formula & symmetry & method & result \\
\hline
rhombohedral Sr₂LaMg₂In₂ & R-3m & r2SCAN meta-GGA & per-atom electron population of the occupied La(5d) states 2.6; band center ε_5d − EF of occupied La states -1.85 eV; per-atom electron population of the occupied La(4f) states 0.1; band center ε_4f − EF of occupied La states -0.99 eV; per-atom electron population of the occupied In(5s) states 1.4; band center ε_5s − EF of occupied In states -5.62 eV \\
Rb3Os2Br9 & P63/mmc & r²SCAN+rVV10 & per-atom electron population of the occupied Rb(4p) states 6.0; centroid of the occupied Rb 4p PDOS (E_VBM = 0) -10.68 eV; per-atom electron population of the occupied Os(5d) states 6.6; centroid of the occupied Os 5d PDOS (E_VBM = 0) -2.51 eV; per-atom electron population of the occupied Br(4p) states 5.4; centroid of the occupied Br 4p PDOS (E_VBM = 0) -3.18 eV \\
monoclinic Cs₂KU₂Si₄O₁₄ & P2/m & r²SCAN+U & per-atom electron population of the occupied Cs(5p) states 5.9; centroid of the occupied Cs 5p PDOS (E_VBM = 0) -8.96 eV; per-atom electron population of the occupied K(3p) states 6.0; centroid of the occupied K 3p PDOS (E_VBM = 0) -13.63 eV; per-atom electron population of the occupied U(6d) states 1.5; centroid of the occupied U 6d PDOS (E_VBM = 0) -5.17 eV \\
triclinic C₂₀H₁₀F₄I₂N₄ & P-1 & r²SCAN+rVV10 & per-atom electron population of the occupied C(2p) states 2.6; centroid of the occupied C 2p PDOS (E_VBM = 0) -5.10 eV; per-atom electron population of the occupied H(1s) states 0.7; centroid of the occupied H 1s PDOS (E_VBM = 0) -5.75 eV; per-atom electron population of the occupied N(2p) states 3.6; centroid of the occupied N 2p PDOS (E_VBM = 0) -3.50 eV \\